Compound & Symmetry & System & Functional & Result & experiment \\
\hline
cubic TiC & - & - & r²SCAN & energy of formation -0.98 eV per atom & formation enthalpy -184.5 kJ/mol (298.15 K) \\
Ti8ON4 & P-4m2, No. 115 & - & r²SCAN & resistivity at 300 K of a square wire 8 nm wide in r2SCAN, with any correction for spin-orbit coupling 95.9 μΩ cm; Drude lifetime of the electrons at 300 K in r2SCAN, with any correction for spin-orbit coupling 6.7 fs; phonon-limited resistivity at 77 K by Ziman's formula in r2SCAN, with any correction for spin-orbit coupling 9.13 μΩ cm; plasma energy in r2SCAN, with any correction for spin-orbit coupling 2.92 eV; rise of the phonon-limited resistivity with temperature at 300 K in r2SCAN, with any correction for spin-orbit coupling 0.419 % per K; ratio of the highest to the lowest resistivity by direction in r2SCAN, with any correction for spin-orbit coupling 1.17 & - \\
Ca3Cu4Si4 & Immm, No. 71 & (010) facet & r²SCAN & surface energy 1.24 J/m² & - \\
ordered Sr0.5Ca0.5Cd2 & P6/mmm, No. 191 & - & linear response in r2SCAN & electron-phonon coupling λ in r2SCAN 0.46 & - \\
ZrNiSi & Pnma & - & r²SCAN & shear modulus 108 GPa; Young's modulus 267 GPa & - \\
Y2Te3 & Fddd, No. 70 & - & r²SCAN & net moment 0.00 μB per atom & - \\
Sn2Te5 & C2/m, No. 12 & - & r²SCAN & volume 36.9 Å³ per atom & - \\
Ti2MoPd & P4/mmm, No. 123 & - & r2SCAN, from the optical spectrum & plasma energy of the free electrons 4.33 eV & - \\
Na2Ga2Ge & Cmcm, No. 63 & - & r²SCAN & shear modulus 18 GPa; Young's modulus 46 GPa & - \\
Mn6RuRh & P4/mmm & - & r²SCAN & volume 14.0 Å³ per atom & - \\
Li4MgAu & P6/mmm, No. 191 & - & r²SCAN & resistivity at 300 K of a square wire 8 nm wide in r2SCAN 20.6 μΩ cm & - \\
Cu3In3O8 & P2_1/c, No. 14 & - & r2SCAN+rVV10 & calculated band gap 0.71 eV & - \\
SrP3 & C2/m & - & strained cells' stresses (r2SCAN) & longitudinal modulus, as AMSET was given it 91 GPa & - \\
ZnIn2GeN4 & Pmn2_1, No. 31 & temperature: 300 & r²SCAN & lattice thermal conductivity in its best direction at 300 K by the Boltzmann equation in r2SCAN 36.83 W/(m K); mean lattice thermal conductivity with one isotope of each element at 300 K by the Boltzmann equation in r2SCAN 34.59 W/(m K); share of the heat-carrying phonons' scattering that is by four-phonon collisions at 300 K by the Boltzmann equation in r2SCAN 4.0 %; free path beyond which half of the heat is carried at 300 K by the Boltzmann equation in r2SCAN 259.8 nm; lattice thermal conductivity along a at 300 K by the Boltzmann equation in r2SCAN 32.15 W/(m K); lattice thermal conductivity along b at 300 K by the Boltzmann equation in r2SCAN 31.81 W/(m K) & - \\
Mn2Fe21B6 & Fm-3m, No. 225 & - & r²SCAN & energy of formation -0.11 eV per atom & - \\
Sr4Cd2N & I4_1/amd, No. 141 & - & r2SCAN, from the Fermi surface & mean plasma frequency 1.44 eV & - \\